Calculated properties

Task: estimate the HISS result for the oxygen vacancy after NH addition in the near-interface region of an all-amorphous SiO₂-on-InGaZnO₄ stack (model #2) (depth in a-InGaZnO₄ = 6.6 Å, relative to interface 1) (remark: one site in one model; the passivant doesn't stay bonded at the defect; not checked against measurements).
Answer: binding energy (positive if bound) relative to a free NH radical (charge +1 before and after) 4.77 eV, binding energy (positive if bound) relative to a free NH radical (charge 0 before and after) 5.91 eV and binding energy (positive if bound) relative to a free NH radical (Fermi level at the CBM of amorphous InGaZnO4) 5.91 eV

Task: estimate the r²SCAN result for an O vacancy with added NH near the interface of amorphous HfO2 on amorphous In2O3 (1.0 Å into the amorphous HfO2 from interface 1) (remark: one site in one model; a lower structure may be missing; the passivant doesn't stay bonded at the defect; its depth differs with its charge; not checked against measurements).
Answer: binding energy (positive if bound) relative to a free NH radical (Fermi level at the VBM of amorphous In2O3) 3.77 eV and binding energy (positive if bound) relative to a free NH radical (Fermi level at mid-gap of amorphous In2O3) 2.69 eV